Task: estimate the DFT-r2SCAN result for TiMoGe4 (C2/m).
Answer: worst-axis resistivity scaling figure of merit ρ0 × λ 24.0 ×10⁻¹⁶ Ω m²

Q: What does DFT-r2SCAN give for Rh4NiGe2 (#166)?
A: The worst-axis resistivity scaling figure of merit ρ0 × λ is 19.8 ×10⁻¹⁶ Ω m² and the spin polarization P of the electric current is 77 %.

Q: What does DFT-r2SCAN give for Pd2ScSr (#123)?
A: The worst-axis resistivity scaling figure of merit ρ0 × λ is 12.8 ×10⁻¹⁶ Ω m².

Q: What does DFT-r2SCAN give for GaZr5 (#65)?
A: The worst-axis resistivity scaling figure of merit ρ0 × λ is 16.0 ×10⁻¹⁶ Ω m².

Task: estimate the DFT-r2SCAN result for Sn4InMg3Sr2 (#115).
Answer: worst-axis resistivity scaling figure of merit ρ0 × λ 796 ×10⁻¹⁶ Ω m²

Task: estimate the DFT-r2SCAN result for AuAgF2 (#166).
Answer: worst-axis resistivity scaling figure of merit ρ0 × λ 79.3 ×10⁻¹⁶ Ω m²

Q: What does DFT-r2SCAN give for Sc2Pt4GeSi (Amm2)?
A: The worst-axis resistivity scaling figure of merit ρ0 × λ is 36.8 ×10⁻¹⁶ Ω m².

Task: estimate the DFT-r2SCAN result for In4Ca9N (#87).
Answer: worst-axis resistivity scaling figure of merit ρ0 × λ 30.1 ×10⁻¹⁶ Ω m²

Task: estimate the DFT-r2SCAN result for CaZn10Ga2 (Fmmm).
Answer: worst-axis resistivity scaling figure of merit ρ0 × λ 19.0 ×10⁻¹⁶ Ω m²

Q: What does DFT-r2SCAN give for Al9Pd3La2 (#63)?
A: The worst-axis resistivity scaling figure of merit ρ0 × λ is 49.4 ×10⁻¹⁶ Ω m².

Task: estimate the DFT-r2SCAN result for AuLaGe (#187).
Answer: worst-axis resistivity scaling figure of merit ρ0 × λ 28.2 ×10⁻¹⁶ Ω m²

Q: What does DFT-r2SCAN give for In4Ir2Sc3 (#174)?
A: The worst-axis resistivity scaling figure of merit ρ0 × λ is 64.6 ×10⁻¹⁶ Ω m² and the spin polarization P of the electric current is 15 %.

Task: estimate the DFT-r2SCAN result for GaIr2Ni5 (#69).
Answer: worst-axis resistivity scaling figure of merit ρ0 × λ 10.0 ×10⁻¹⁶ Ω m² and spin polarization P of the electric current 33 %

Task: estimate the DFT-r2SCAN result for Au4Ag2Cu3 (#12).
Answer: worst-axis resistivity scaling figure of merit ρ0 × λ 10.5 ×10⁻¹⁶ Ω m²

Task: estimate the DFT-r2SCAN result for ZnPt3Mg2 (#164).
Answer: worst-axis resistivity scaling figure of merit ρ0 × λ 9.08 ×10⁻¹⁶ Ω m²

Q: What does DFT-r2SCAN give for Co3Pt5 (Cmmm)?
A: The worst-axis resistivity scaling figure of merit ρ0 × λ is 12.2 ×10⁻¹⁶ Ω m² and the spin polarization P of the electric current is 45 %.